Computed values

| Crystal | Space group | Theory | Density [g/cm³] | Energy above competing phases [meV/atom] | Cohesive energy [eV/atom] | States at Fermi level [per eV per atom] |
|---|---|---|---|---|---|---|
| TiPbSi | C2/c | r2SCAN | 7.17 | 540 | 4.05 | 0.58 |